Computed values

Task: estimate the optB88-vdW//rev-vdW-DF2 result for COOH on CO-precovered Mo(110) (7.1 CO/nm²) (in-plane cell area 1.12 nm²) (remark: the same calculation in rev-vdW-DF2 missed its lab check on clean surfaces).
Answer: formation energy (gas-phase references: H2O, CH4, H2) 0.41 eV and shift in adsorption energy vs. the clean surface (positive if weaker) -0.10 eV

Q: What does r2SCAN+rVV10//rev-vdW-DF2 give for atomic H adsorbed on Rh(211) precovered with 10.3 B per nm² (1.07 nm² cell) (remark: the same calculation in rev-vdW-DF2 missed its lab check on clean surfaces; the slab's lower magnetic state isn't used)?
A: The formation energy referenced to gas-phase H2 is -0.83 eV and the shift in adsorption energy vs. the clean surface (positive if weaker) is -0.15 eV.

Q: What does RPBE//rev-vdW-DF2 give for Ir(CH2CHCHCH2)Cp adsorbed on Ir(111) precovered with 5.6 NH per nm² (in-plane cell area 1.61 nm²) (remark: the same calculation in rev-vdW-DF2 missed its lab check on clean surfaces; the layer has a lower arrangement that the search missed; the search may have missed a lower arrangement of the layer)?
A: The formation energy (against Ir(CH2CHCHCH2)Cp(g)) is 0.15 eV.

Task: estimate the r2SCAN result for an As monovacancy near the interface of HfO2-capped, Ga-terminated GaAs(001) (7.6 Å into the GaAs from interface 1, the upper cation-terminated (001) face of GaAs against HfO2, at a site bonded to 4 Ga, Fermi level at the VBM of GaAs, against grey As) (remark: one site in one model; includes a wider rearrangement of the stack; not checked against measurements).
Answer: formation energy (q = -2) 4.95 eV

Task: estimate the r2SCAN result for substitutional Cl on the O site in amorphous In-Zn-O (In:Zn = 5:1) (site: O, original coordination: 3 In (2.10, 2.11, 2.15 Å), Fermi level: CBM, reference states: ½Cl2 and ½O2) (remark: a learned potential made the glass; not checked against measurements; one site in one model; may include the glass's own relaxation; includes a lasting rearrangement of the glass).
Answer: defect formation energy, q = +1 0.40 eV

Q: What does HISS give for Ge on Si's site near the interface of SiO2 on Si0.75Ge0.25(001) strained to Si (2.2 Å into the amorphous SiO2 from interface 1, at a site bonded to 4 O, Fermi level at the VBM of Si0.75Ge0.25, against Ge and Si) (remark: one site in one model; not checked against measurements)?
A: The formation energy (q = 0) is 3.87 eV.

Task: estimate the HSE06 result for silicon substituting for hafnium near the interface of amorphous HfO2 on amorphous In3GaZn2O8 (1.5 Å into the amorphous HfO2 from interface 1, at a site bonded to 6 O, Fermi level at the VBM of amorphous In3GaZn2O8, against Si and hcp Hf) (remark: one site in one model; a hybrid's energy for a metal is a doubtful reference; not checked against measurements).
Answer: formation energy (q = 0) 3.76 eV

Q: What does RPBE//rev-vdW-DF2 give for SiH3SiH2 adsorbed on Si-terminated tetragonal WSi2(112) precovered with 9.6 Si per nm² (1.24 nm² cell) (remark: the same calculation in rev-vdW-DF2 missed its lab check on clean surfaces; the surface itself rearranges)?
A: The formation energy referenced to gas-phase SiH4 and H2 is -0.07 eV and the shift in adsorption energy vs. the clean surface (positive if weaker) is 0.34 eV.

Q: What does r2SCAN give for one added water molecule (whole or as two hydroxyls) in amorphous Ga-Zn oxide (Ga:Zn = 1:2) (at a site beside a void where it rests at charge 0 as two hydroxyls, with O bonded to Ga at 1.92 Å, Zn at 2.00 Å, Zn at 2.19 Å, and O bonded to Ga at 1.86 Å, Zn at 1.95 Å, Fermi level at the conduction band minimum, against water vapour) (remark: a learned potential made the glass; not checked against measurements, and a related check on crystals missed; without dispersion; one site in one model)?
A: The defect formation energy, q = 0 is -1.33 eV.

Q: What does rev-vdW-DF2 give for adsorbed SiH2CH3 on tetragonal MoSi2(112) (Si termination, 19.4 Mo/nm² preadsorbed) (in-plane cell area 1.24 nm²) (remark: this method missed its lab check on clean surfaces; the surface itself rearranges; the layer rearranges into a lower form than its reference; an adsorbed state may be short-lived)?
A: The formation energy (gas-phase references: CH4, SiH4, H2) is -2.66 eV and the shift in adsorption energy vs. the clean surface (positive if weaker) is -2.04 eV.

Q: What does HSE06 give for an O vacancy in amorphous In-Ga-Zn oxide (In:Ga:Zn = 3:1:2) (mean over 3 sites with 2 In + 1 Ga + 1 Zn around the O site, Fermi level at the conduction band minimum, against ½O2) (remark: a learned potential made the glass; not checked against measurements)?
A: The defect formation energy, q = +2 is 2.49 eV.

Q: What does HSE06 give for H interstitial in amorphous In-Al-Zn-O (In:Al:Zn = 3:1:2) (3-site average, 2 Zn nearest neighbours, Fermi level at the conduction band minimum, against ½H2) (remark: a learned potential made the glass; not checked against measurements)?
A: The E_f (q = -1, hydride only at q = -1) is 1.07 eV.

Task: estimate the HISS result for a Si vacancy near the interface of HfO2/SiO2 on Si(001) (3.0 Å into the Si from interface 1, the upper (001) face of Si against SiO2, at a site bonded to 4 Si, Fermi level at the VBM of Si, against Si) (remark: one site in one model; not converged with the cell's size; not checked against measurements).
Answer: formation energy (q = -2) 6.93 eV

Q: What does optB88-vdW//rev-vdW-DF2 give for cyclo[CCHCHCHCH] adsorbed on Al-terminated NiAl(100) (remark: the same calculation in rev-vdW-DF2 missed its lab check)?
A: The formation energy referenced to gas-phase CH4 and H2 is 4.42 eV.

Task: estimate the HSE06 result for zinc substituting for aluminum near the interface of amorphous Al2O3 on amorphous InGaZnO4 (1.3 Å into the amorphous Al2O3 from interface 2, at a site bonded to 4 O, Fermi level at the VBM of amorphous InGaZnO4, against hcp Zn and fcc Al) (remark: one site in one model; a hybrid's energy for a metal is a doubtful reference; not checked against measurements).
Answer: formation energy (q = 0) 6.24 eV and formation energy (q = -1) 7.22 eV

Task: estimate the optB88-vdW//rev-vdW-DF2 result for CHCHCHCHCCH adsorbed on the Cu (111) facet (remark: the same calculation in rev-vdW-DF2 missed its lab check).
Answer: formation energy referenced to gas-phase CH4 and H2 8.66 eV

Q: What does HISS give for an interstitial O defect in the near-interface region of an Al2O3/4H-SiC(0001) stack (4.6 Å into the amorphous Al2O3 from interface 2, the C face, (000-1), of 4H-SiC against Al2O3, bonded to 3 Al at charge -2, Fermi level at the VBM of 4H-SiC, against O2 molecules) (remark: one site in one model; not checked against measurements)?
A: The formation energy (q = -2) is 0.61 eV.

Task: estimate the optB88-vdW//rev-vdW-DF2 result for adsorbed CH3CHOH on Ru(0001) with preadsorbed Cl at 5.9 atoms/nm² (in-plane cell area 1.02 nm²) (remark: the same calculation in rev-vdW-DF2 missed its lab check on clean surfaces).
Answer: formation energy (gas-phase references: CH4, H2O, H2) 1.29 eV and shift in adsorption energy vs. the clean surface (positive if weaker) 0.04 eV

Task: estimate the RPBE//rev-vdW-DF2 result for Ni(cyclo[C(CHCH3)CHCHCHCH]) adsorbed on Ni/Si-terminated NiSi(010) (axes b < a < c) (remark: the same calculation in rev-vdW-DF2 missed its lab check; a bond is so stretched that an adsorbate may be little more than its pieces).
Answer: reaction energy of formation from solid nickel, gaseous CH4 and gaseous H2 7.44 eV

Q: What does rev-vdW-DF2 give for SiH3SiH2 adsorbed on Si-terminated IrSi(011) (axes b < a < c) precovered with 8.9 Cl per nm² (in-plane cell area 1.57 nm²) (remark: this method missed its lab check on clean surfaces)?
A: The formation energy referenced to gas-phase SiH4 and H2 is -1.22 eV.

Q: What does r2SCAN+rVV10//rev-vdW-DF2 give for CH3NCH* on Al/Cu-terminated η2-CuAl(001), Miller indices in the b < c < a setting (remark: the same calculation in rev-vdW-DF2 missed its lab check)?
A: The formation energy (gas-phase references: CH4, NH3, H2) is 1.94 eV.

Task: estimate the HSE06 result for indium substituting for aluminum near the interface of amorphous Al2O3 on amorphous InGa3Zn2O8 (2.3 Å into the amorphous Al2O3 from interface 2, at a site bonded to 4 O, Fermi level at the VBM of amorphous InGa3Zn2O8, against tetragonal In and fcc Al) (remark: one site in one model; a hybrid's energy for a metal is a doubtful reference; not checked against measurements).
Answer: formation energy (q = +2) 1.92 eV, formation energy (q = +1) 3.31 eV and formation energy (q = 0) 4.43 eV

Q: What does r2SCAN give for a Ga vacancy near the interface between Al2O3 and As-terminated In0.5Ga0.5As(001) (8.3 Å into the In0.5Ga0.5As from interface 1, the upper As-terminated (001) face of In0.5Ga0.5As against Al2O3, at a site bonded to 4 As, Fermi level at the VBM of In0.5Ga0.5As, against α-Ga) (remark: one site in one model; not converged with the cell's size; a broken-symmetry spin state; not checked against measurements)?
A: The formation energy (q = -1) is 3.70 eV.

Task: estimate the HISS result for Cl interstitial in an amorphous Ga-Zn mixed oxide (Ga:Zn = 5:1 by moles of metal) (mean over sites, EF = E_CBM, vs. ½Cl2) (remark: a learned potential made the glass; not checked against measurements).
Answer: defect formation energy, q = -1 -1.69 eV